Simulation summary

InGaZnO4 quenched into the amorphous state at 270 K ps⁻¹, Ga atom (bonded to 4 O at 1.82 to 1.91 Å), defect-free, melt-quenched sample 1 by HSE06 on r2SCAN geometries (remark: such values missed their lab check; a learned potential made the glass) -> ⁷¹Ga quadrupole coupling constant (C_Q) 19.0 MHz